DFT results

With PET-OMat-S (machine-learned potential), we obtain for In2AsP [P3m1] (-1% biaxial strain in the (0001) plane) an energy difference ΔE with respect to the unstrained lattice of 2.065 meV per atom and a ⟨σ∥⟩ (tension positive) of -1.193 GPa.

Calculations on tungsten disulfide [P63/mmc] (ε_biax = -1% in the (0001) plane) with LDA yield an energy difference ΔE with respect to the unstrained lattice of 3.649 meV per atom and a ⟨σ∥⟩ (tension positive) of -3.292 GPa.

Calculations on 3R-MoS2 [R3m] (+3.6% uniaxial strain along [11-20]) with PET-OMat-S+D3(BJ) (machine-learned potential) yield an energy difference ΔE with respect to the unstrained lattice of 12.08 meV per atom and a uniaxial normal stress (compression negative) of 6.072 GPa.

Calculations on CdZnSn2O6 [R3] (-1.5% uniaxial strain along [11-20]) with PBEsol yield an energy difference ΔE with respect to the unstrained lattice of 1.645 meV per atom and a uniaxial normal stress (compression negative) of -2.641 GPa.

With PET-OMat-S (machine-learned potential), we obtain for MnFe2Ni9 [Cmmm] (+3% biaxial strain in the (100) plane, other dimensions held) an energy difference ΔE with respect to the unstrained lattice of 25.52 meV per atom and a ⟨σ∥⟩ (tension positive) of 11.43 GPa.

Calculations on InGaAlAs3 [P3m1] (+1.5% uniaxial strain along [11-20], other dimensions held) with PBE+D3(BJ) yield an energy difference ΔE with respect to the unstrained lattice of 1.943 meV per atom and a uniaxial normal stress (compression negative) of 1.637 GPa.

Calculations on BeBr2 [Ibam] (-1.2% uniaxial strain along [001]) with PET-OMat-S+D3(BJ) (machine-learned potential) yield an energy difference ΔE with respect to the unstrained lattice of 0.511 meV per atom and a uniaxial normal stress (compression negative) of -0.538 GPa.

Calculations on Sc3Ga5BAl3N12 [P31m] (ε_biax = -1% in the (10-10) plane) with PET-MAD-S 1.6 (machine-learned potential) yield an energy difference ΔE with respect to the unstrained lattice of 2.450 meV per atom and a ⟨σ∥⟩ (tension positive) of -3.488 GPa.

Calculations on ABW-type CsAlSiO4 ([010]–[001] shear strain: +1.2%) with PBEsol yield an energy difference ΔE with respect to the unstrained lattice of 0.315 meV per atom and a shear stress of 0.535 GPa.

With GFN1-xTB (tight binding), we obtain for Ga4As3Bi [Pmm2] (ε_biax = +1.5% in the (001) plane) an energy difference ΔE with respect to the unstrained lattice of 2.456 meV per atom and a ⟨σ∥⟩ (tension positive) of 0.955 GPa.

Calculations on ordered Si0.5Ge0.25Sn0.25 [P-4m2] (ε_biax = -1% in the (001) plane) with MS2 yield an energy difference ΔE with respect to the unstrained lattice of 2.142 meV per atom and a ⟨σ∥⟩ (tension positive) of -1.375 GPa.

Calculations on MgZnSi2O6 [R3] (-1.2% uniaxial strain along [11-20]) with r2SCAN yield an energy difference ΔE with respect to the unstrained lattice of 1.524 meV per atom and a uniaxial normal stress (compression negative) of -4.585 GPa.

With PET-OMat-S (machine-learned potential), we obtain for ZrCrN2 [P4/mmm] (ε_biax = +1.5% in the (001) plane) an energy difference ΔE with respect to the unstrained lattice of 6.435 meV per atom and a ⟨σ∥⟩ (tension positive) of 5.993 GPa.

With PBE+D3(BJ), we obtain for HfVS4 [P-6m2] (+1.6% biaxial strain in the (0001) plane, other dimensions held) (remark: doubtful) an energy difference ΔE with respect to the unstrained lattice of 6.114 meV per atom.

Calculations on a nanosheet of TiSTe (uniaxially strained by +3% along a shortest lattice vector) with r2SCAN+SOC yield an energy difference ΔE with respect to the unstrained lattice of 6.074 meV per atom and a uniaxial membrane stress (negative in compression) of 1.740 N/m.

Calculations on LiTl2Bi3Se6 [C2/m] (ε_biax = -0.75% in the (010) plane) with PBE yield an energy difference ΔE with respect to the unstrained lattice of 0.748 meV per atom and a ⟨σ∥⟩ (tension positive) of -0.510 GPa.

Calculations on Co2FeAl [Fm-3m] (+1.5% uniaxial strain along [001], other dimensions held) with EAM (force field) yield an energy difference ΔE with respect to the unstrained lattice of 1.853 meV per atom and a uniaxial normal stress (compression negative) of 3.176 GPa.

Calculations on In4PAsSb2 [R3m] (ε_biax = -1% in the (0001) plane) with PBEsol yield an energy difference ΔE with respect to the unstrained lattice of 1.970 meV per atom and a ⟨σ∥⟩ (tension positive) of -1.033 GPa.

Calculations on Cd8SSe4Te3 [P3m1] (+1% equibiaxial strain in (0001), other strain components zero) with Stillinger-Weber (force field) yield an energy difference ΔE with respect to the unstrained lattice of 2.116 meV per atom and a ⟨σ∥⟩ (tension positive) of 1.133 GPa.

With LDA, we obtain for gallium(II) sulfide [P-6m2] (+3% equibiaxial strain in (0001), other strain components zero) an energy difference ΔE with respect to the unstrained lattice of 16.03 meV per atom and a ⟨σ∥⟩ (tension positive) of 4.114 GPa.

Calculations on a sheet of Al4TeSe2S (+1.5% biaxial strain in its plane) with LDA yield an energy difference ΔE with respect to the unstrained lattice of 3.588 meV per atom and a mean normal membrane stress (tension positive) of 1.310 N/m.

With MACE-MPA-0 (machine-learned potential), we obtain for SrLiSn [P63/mmc] (ε_biax = +0.5% in the (0001) plane) an energy difference ΔE with respect to the unstrained lattice of 0.335 meV per atom and a ⟨σ∥⟩ (tension positive) of 0.367 GPa.

Calculations on GeSi5 [Imm2] (+3% strain applied along the [001] axis) with GFN1-xTB (tight binding) yield an energy difference ΔE with respect to the unstrained lattice of 5.489 meV per atom and a uniaxial normal stress (compression negative) of 2.679 GPa.

Calculations on Cd3SeTe2 [P3m1] (+2% uniaxial strain along [0001], other dimensions held) with PBEsol yield an energy difference ΔE with respect to the unstrained lattice of 2.864 meV per atom and a uniaxial normal stress (compression negative) of 1.429 GPa.

Calculations on a sheet of CrTe2 (+4% uniaxial strain in its plane, at right angles to a shortest lattice vector) with PBEsol (remark: doubtful) yield an energy difference ΔE with respect to the unstrained lattice of 6.017 meV per atom.

Calculations on ordered Ge1.5Si1.5N4 [Cc] (ε_biax = -1.2% in the (001) plane) with PET-OMAD-S (machine-learned potential) yield an energy difference ΔE with respect to the unstrained lattice of 4.068 meV per atom and a ⟨σ∥⟩ (tension positive) of -4.799 GPa.

With PET-OMat-S (machine-learned potential), we obtain for Ti2CN [R-3m] (-1.2% strain applied along the [1-100] axis) an energy difference ΔE with respect to the unstrained lattice of 1.950 meV per atom and a uniaxial normal stress (compression negative) of -5.259 GPa.

Calculations on ordered InP0.8As0.2 [R3m] (ε_biax = +1.5% in the (0001) plane) with PBE+D3 yield an energy difference ΔE with respect to the unstrained lattice of 4.569 meV per atom and a ⟨σ∥⟩ (tension positive) of 1.784 GPa.

Calculations on β-K2SO4-type barium orthosilicate (ε_biax = -0.75% in the (010) plane) with PBEsol yield an energy difference ΔE with respect to the unstrained lattice of 1.003 meV per atom and a ⟨σ∥⟩ (tension positive) of -1.198 GPa.

With r2SCAN, we obtain for Mg4ZrSnO8 [P2/m] (ε_biax = +3% in the (001) plane) an energy difference ΔE with respect to the unstrained lattice of 16.16 meV per atom and a ⟨σ∥⟩ (tension positive) of 7.557 GPa.

With PET-MAD-S 1.6 (machine-learned potential), we obtain for TiNbAl6 [C2/m] (ε_biax = -1.2% in the (100) plane) an energy difference ΔE with respect to the unstrained lattice of 3.724 meV per atom and a ⟨σ∥⟩ (tension positive) of -3.270 GPa.

Calculations on cubic cesium hexafluoroaluminate [Fm-3m] (+0.5% strain applied along the [110] axis) with r2SCAN yield an energy difference ΔE with respect to the unstrained lattice of 0.065 meV per atom and a uniaxial normal stress (compression negative) of 0.117 GPa.